## LaPt2GaAl (#129)
r2SCAN meta-GGA results
permittivity at 633 nm (ε1): -4.8
permittivity at 633 nm (ε2): 13

## MoMn2 (#194)
r2SCAN meta-GGA results
log moment slope with log volume: 2.34
hydrostatic bulk modulus: 103 GPa

## Sn2GeBr6 (#164)
r2SCAN+rVV10 shifted to the HSE06 gap results
refractive index at long wavelengths: 2.34
electronic permittivity: 5.50
refractive index at 589 nm: 2.50
birefringence at long wavelengths: 0.071
birefringence at 589 nm: 0.077
onset of direct absorption at 1 per μm: 3.01 eV

## Fe5Pt4Au (#123)
r2SCAN meta-GGA results
volume: 14 Å³ per atom

## Co3Ga (#139)
r2SCAN meta-GGA results
interband ε2 (0.5 eV): 38
interband ε2 (0.75 eV): 43
interband ε2 (1 eV): 29
interband ε2 (1.25 eV): 30
interband ε2 (1.5 eV): 23
interband ε2 (2 eV): 16

## HfMn2Pd8 (#12)
r2SCAN meta-GGA results
largest spin moment within a sphere: 4.15 μB

## Ni2RuIr (#119)
r2SCAN meta-GGA results
shear modulus: 149 GPa
Young's modulus: 384 GPa
Poisson ratio: 0.29
density: 14 g/cm³
hydrostatic bulk modulus: 298 GPa
universal anisotropy index: 0.73

## AuInS2 (#49)
r2SCAN+rVV10 results
electron mass (along c): 0.23 m_e
electron mass (along b): 0.27 m_e
electron mass (along a): 1.0 m_e